trigonal CoAs2O6 (space group #162) by PBEsol+SOC (remark: not the ground state) => total magnetic moment per atom 0.33 μB/atom
rhombohedral ZnAl4As4Se (space group #160) by optB88-vdW => theoretical lowest direct bandgap 1.520 eV
trigonal ordered In0.25Ga0.5Al0.25P (space group #156) by DFT-HSE06 => theoretical bandgap energy 1.86 eV
Ta3B4 (space group Immm) by DFT-PBEsol => formation energy per atom -0.83 eV atom⁻¹
rhombohedral BaPd intermetallic (space group #166) by DFT-PBEsol (remark: doubtful) => room-temperature resistivity 39.3 μΩ cm
rhombohedral ordered Ca0.5Sr0.5I0.5Cl1.5 (space group #160) by DFT-r2SCAN => formation energy per atom -2.56 eV atom⁻¹
cubic sodium yttrium osmium hydride (NaYOsH6) (space group #216) by DFT-HSE06 => theoretical lowest direct bandgap 4.130 eV, Voigt–Reuss–Hill shear modulus 49.13 GPa, Young's modulus (Voigt–Reuss–Hill average) 120.6 GPa, elastic stiffness c11 141.1 GPa, elastic stiffness c12 39.87 GPa, elastic stiffness c44 48.16 GPa
Os4Al3Si (space group P4/mmm), on the lattice of Fe4Al3Si by PET-OMat-S (machine-learned potential) => lowest optical phonon frequency at Γ (imaginary shown as negative) 101.4 cm-1